Simulation summary

* trigonal La-Ag-In compound La$_2$AgIn$_3$ (P3m1), neutral missing La atom (site 2 of 2), 36-atom cell: BEEF-vdW density of states N(E) averaged over approximately E$_F$ ± 0.4 eV 0.619 states/eV per atom
* monoclinic lithium tantalum oxide (Li$_2$TaO$_3$) (C2/m), (010) slab, 4.4 Å film: LDA γ$_{surf}$ 2.4 J/m^2
* monoclinic Co-Ni-Cu compound CoNi$_3$Cu$_6$ (C2): r2SCAN mean separation ⟨d⟩ between cobalt and its 12 closest neighbors 2.497 Å, mean separation ⟨d⟩ between nickel and its 12 closest neighbors 2.494 Å
* molybdenum gallium carbide (Mo$_2$GaC), (10-10) surface slab, about 8 Å thick, with Sn for the outermost Ga: vdW-DF3-opt1 electron work function 4.5 eV
* tetragonal Ta-W-Mo compound Ta$_3$W$_4$Mo (P4/mmm): r2SCAN length of lattice vector a 3.207 Å, unit-cell edge length c 12.85 Å, ρ$_{calc}$ 17.26 g/cc, mean nearest-neighbor separation 2.767 Å, minimum interatomic distance 2.746 Å
* tetragonal MgHgSi$_2$P$_4$ (I-4): HSE06 calculated VBM–CBM gap 2.2 eV
* orthorhombic silicon carbide (Cmc2$_1$): r2SCAN (remark: doubtful) effective mass of electrons 0.53 m_e; vs experiment: SiC (α, wurtzite, P63mc): electron mass 0.6 m_e
* orthorhombic Ba-Au-Zn compound Ba$_4$Au$_3$Zn (Pmm2), Ga at the Zn position, 1 in 4: LDA density of states N(E) averaged over approximately E$_F$ ± 0.4 eV 0.688 states/eV per atom
* Dy-Al compound DyAl, (110) surface slab, about 10 Å thick, with Lu for the outermost Dy: r2SCAN density of states N(E) averaged over approximately E$_F$ ± 0.2 eV 1.051 states/eV per atom, spin polarisation of the electronic states near the Fermi level -59.08 %, highest spin magnetic moment among all atomic sites 4.827 μ_B
* trigonal Rh-Pd compound RhPd (P3m1): r2SCAN volume per atom 14 Å³/atom
* tetragonal strontium iridium silicide (SrIr$_2$Si$_2$) (I4/mmm), (100) slab, 4.1 Å film: BLYP electron work function 3.3 eV
* monoclinic Sn$_2$Ge$_6$Se$_7$Te (Pm), neutral missing Ge atom (site 5 of 6), 32-atom cell: HSE06 (remark: doubtful: the cells may differ in a second way, such as a distortion that only some of them made, so their differences needn't come from the stated change) calculated energy gap between occupied and unoccupied states 0.000 eV
* tetragonal gadolinium tin oxide (GdSnO) (P4/nmm): r2SCAN (remark: doubtful) density of states N(E) averaged over approximately E$_F$ ± 0.4 eV 0.212 states/eV per atom
* monoclinic titanium tin platinum sulfide (TiSnPtS$_6$) (Cm): r2SCAN+rVV10 average spacing between adjacent layers 5.791 Å
* keatite (silica), Zn at the Si position (site 1 of 2), 1 in 12: N12 net spin magnetic moment per cell 2 μ_B, highest spin magnetic moment among all atomic sites 0.377 μ_B
* monoclinic scandium aluminum nitride (Sc$_5$Al$_3$N$_8$) (P2/m): r2SCAN length of lattice vector a 6.128 Å, lattice constant b 3.075 Å, unit-cell edge length c 8.708 Å
* cubic Zr-Ag-Zn compound ZrAgZn$_2$ (Fm-3m): PBEsol ΔH$_f$ -0.2 eV per atom
* tetragonal Cu$_2$Bi$_2$O$_2$SSe (P4mm): MACE-MPA-0+D3(BJ) (machine-learned potential) volume per atom 16 Å³/atom
* tetragonal Mg-In-Sn-Bi compound MgInSnBi(110) surface (P4mm), 12.2 Å film: HSE06 density of states N(E) averaged over approximately E$_F$ ± 0.2 eV 0.396 states/eV per atom
* PtAu3Ag4 (P-1), neutral Ag vacancy (next to 6 Ag, 5 Au and 1 Pt), 32-atom cell, from the pure elements: HSE06 (remark: doubtful: it includes the strain energy of another functional's geometry) energy of formation 0.7 eV
* orthorhombic Ga$_5$SbAs$_2$Se$_3$ (Pmm2): PBEsol volume per atom 25 Å³/atom
* rhombohedral SrLaBiZrO$_6$ (R3): SevenNet-l3i5 (machine-learned potential) volume per atom 16 Å³/atom
* LaBiO2Se (P21/m), (010) surface, 4.1 Å film: HSEsol+SOC valence band maximum below the vacuum level 5.2 eV
* hexagonal Ti-Cu compound TiCu$_2$(10-10) surface (P6$_3$/mmc), 8.3 Å film: HSE06 electron work function 3.7 eV
* orthorhombic sodium silver chloride (Na$_2$AgCl$_3$) (Immm), (100) slab, 7.9 Å film: PBEsol+D3(BJ) (remark: doubtful: it includes the strain energy of another functional's geometry) γ$_{surf}$ 0.6 J/m^2
* tetragonal nickel zinc arsenide (NiZnAs) (P4/nmm): PBEsol volume per atom 14 Å³/atom
* tetragonal niobium silicide (Nb$_3$Si$_2$) (P4/mbm): AM05 density of states N(E) averaged over approximately E$_F$ ± 0.4 eV 0.602 states/eV per atom
* trigonal Zr-Ni-Cu-Ga compound Zr$_2$Ni$_3$CuGa$_2$(11-20) surface (P3m1), 4.1 Å film: PBEsol electron work function 4.4 eV
* orthorhombic CsNa$_2$H$_2$F(010) surface (Immm), 6.9 Å film: HISS+SOC (remark: doubtful: it includes the strain energy of another functional's geometry) γ$_{surf}$ 0.2 J/m^2
* WPt2Ni2 (C2/m), neutral Ni vacancy, 30-atom cell: PBEsol density of states N(E) averaged over approximately E$_F$ ± 0.4 eV 0.841 states/eV per atom
* hexagonal Yb-Pd-Pb compound YbPdPb (P-62m): PBEsol density of states N(E) averaged over approximately E$_F$ ± 0.2 eV 2.599 states/eV per atom
* ZrNiSi2 (Cmcm), (001) surface, 13.4 Å film: r2SCAN electron work function 4.4 eV